Task: estimate the DFT-LDA result for orthorhombic B2NP [Pmn21, No. 31] (remark: doubtful: it includes the strain energy of another functional's geometry).
Answer: formation enthalpy -0.49 eV/atom

Task: estimate the mBEEF result for monoclinic Ca2VAsO7 [Cm, No. 8] (uniaxial strain ε = +0.5% along [100]).
Answer: atomic volume 15.1 A^3/atom

Q: What does r2SCAN meta-GGA give for Na2Be2PAs [P-6m2]?
A: The formation enthalpy is -0.56 eV/atom.

Task: estimate the GGA-PBEsol result for orthorhombic Mg3Hf3Ir3In2Ga [Imm2, No. 44].
Answer: formation enthalpy -0.48 eV/atom

Q: What does SevenNet-l3i5 (machine-learned potential) give for orthorhombic TaW5 [Cmmm, No. 65] (-3.6% [001] uniaxial strain, lateral dimensions fixed) (remark: without LO-TO splitting)?
A: The top zone-centre optical mode is 208 cm^-1.

Q: What does DFT-LDA give for hcp elemental cadmium [P63/mmc, No. 194]?
A: The average DOS within approximately ±0.4 eV of the Fermi level is 0.224 states/eV per atom.

Q: What does r2SCAN meta-GGA give for monoclinic In2SnBi2 [C2/m, No. 12] (+1% (100) biaxial strain)?
A: The longest Sn bond length in the first coordination shell is 3.894 Å and the strain perpendicular to the (100) plane is -1.207 %.

Task: estimate the HSE06 hybrid DFT result for LuInSe2 [R3m] (+0.5% biaxial strain in the (0001) plane).
Answer: calculated band gap 1.10 eV

Task: estimate the MACE-MPA-0 (machine-learned potential) result for trigonal Ta3MoZn2C2 [P3m1, No. 156].
Answer: formation enthalpy -0.32 eV/atom

Task: estimate the PET-OMat-S (machine-learned potential) result for Zr4Mo4Al3Ga [Amm2] (-1.2% biaxial strain in the (001) plane).
Answer: lowest Γ-point phonon frequency excluding acoustic modes (imaginary reported as negative) 60.38 cm^-1

Q: What does PET-OMAD-S (machine-learned potential) give for orthorhombic K2Li2ZrSe4 [C222, No. 21]?
A: The atomic volume is 27.8 A^3/atom.

Task: estimate the GGA-PBEsol result for 2-manganese tetraphosphide (-1% (010) biaxial strain).
Answer: calculated lowest direct bandgap 0.541 eV
In experiments on unstrained MnP4 (monoclinic 8-layer (8L), C2/c), the band gap is 0.28 eV (single crystal, thermal gap, twice the resistivity activation energy, resistivity vs temperature).